Formula, Space group, System, Theory, Remark, Result
CdZn2STe2, C222, "neutral Zn vacancy, 24-atom cell, from the pure elements", DFT (r2SCAN), -, formation energy E_f 2.01 eV
SrCa3Ag4, P4/mmm, -, MACE-MPA-0 (machine-learned potential), -, volume per atom 27.2 A^3/atom
MnGa2S3Te, P1, -, hybrid DFT (HSE06), -, computed widest band gap in the vicinity of the Fermi level 2.618 eV; computed energy gap between occupied and unoccupied states 2.618 eV; max. atomic spin moment m_s 4.490 μB
La6Pd13Zn4, Im-3m, "Co substituting for Pd (6-fold site), 1 in 26", DFT (r2SCAN), -, lattice parameter a 9.680 Å; mean dopant-site bond length (CN = 6) 2.845 Å; change in cell volume per atom -1.020 %
FeSi-type PdAl, -, "lithium at the palladium position, 1 in every 16 substituted", DFT (LDA), -, DOS within ~0.4 eV of E_F 0.235 states/eV per atom
V2Mo2Al3, R-3m, "neutral molybdenum-on-aluminum antisite (14-fold site), 28 atoms/cell", hybrid DFT (HSE06), -, DOS within ~0.4 eV of E_F 0.506 states/eV per atom
Zr3AgZn2, P4/mmm, "vanadium at the zirconium position (13-fold site), 1 in every 12 substituted", WC, doubtful: it includes the strain energy of another functional's geometry, substitution energy 0.90 eV
AuAl, P-6m2, "tin at the aluminum position, 1 in every 12 substituted", DFT (r2SCAN), -, DOS within ~0.4 eV of E_F 0.265 states/eV per atom
Ga2GeO5, Pnnm, "beryllium at the gallium position (6-fold site), 1 in every 8 substituted", r2SCAN+D3(BJ)-ATM, -, net spin magnetisation per cell 1 μB; max. atomic spin moment m_s 0.711 μB
Y3Sc3In2N8, R-3m, "O substituting for N (site 3 of 4), 1 in 24", hybrid DFT (HSE06), doubtful: it includes the strain energy of another functional's geometry, substitution energy -2.63 eV
NbSeTe, R3m, "free-standing 2D crystal, 2-layer stack", r2SCAN+D3(BJ), -, cleaving energy 0.50 J/m²
CaAu2Zn5, Immm, "neutral N interstitial, 24-atom cell", DFT-PBEsol, -, largest host-atom relaxation distance 0.412 Å
LaPdZnGa2, I-4m2, "(100) facet, 4.3 Å thick film", DFT (r2SCAN), -, surface formation energy 1.21 J/m²
CuAlSTe, Cc, "(010) facet, 15.9 Å thick film", HSE03, -, CBM depth below vacuum 3.81 eV
Pd5Ag2, C2/c, "(001) facet, 3.6 Å thick film", DFT (r2SCAN), -, DOS within ~0.2 eV of E_F 1.412 states/eV per atom
NbNi, P4/nmm, -, DFT (r2SCAN), -, DOS within ~0.4 eV of E_F 0.661 states/eV per atom
Co2HfSi2, I4/mmm, "bismuth at the silicon position, 1 in every 10 substituted", DFT-PBEsol, -, substitution energy 4.05 eV
Sc5AgSe8, F-43m, -, hybrid DFT (HSE06), -, volume per atom 25.4 A^3/atom
β-Ge3N4, P63/m, "Zn substituting for Ge, 1 in 18", hybrid DFT (HSE06), -, computed widest band gap in the vicinity of the Fermi level 1.774 eV; computed energy gap between occupied and unoccupied states 0.000 eV; net spin magnetisation per cell 2 μB; max. atomic spin moment m_s 0.631 μB
RhPt2Zn, I4/mmm, "(100) facet, 3.8 Å thick film", HSEsol, doubtful: it includes the strain energy of another functional's geometry, surface formation energy 2.21 J/m²
Cs2Sn2O3, R-3m, "neutral cesium vacancy (site 1 of 2), 28 atoms/cell", DFT (r2SCAN), -, average outward displacement of the defect's nearest neighbors 0.136 Å; largest host-atom relaxation distance 0.140 Å
Ir2Co2NiAl5, P2/m, -, optB86b-vdW, -, DOS within ~0.2 eV of E_F 0.419 states/eV per atom
Sb4Se3Te3, -, "silicon at the antimony position (site 2 of 4) in a sheet, 1 in every 8 substituted", DFT-PBEsol, doubtful, work function φ 4.87 eV
NbAu2Ag, P4/mmm, "(110) surface, 8.1 Å film", DFT (LDA), -, DOS within ~0.2 eV of E_F 0.889 states/eV per atom